Calculated properties

Within DFT-r2SCAN, a neutral vacant N site (VN) (next to 6 Hf) in Hf6TiC5N2 in Cm (42-atom simulation cell) is found to have a DOS near EF (about ±0.4 eV) of 0.189 states/eV per atom.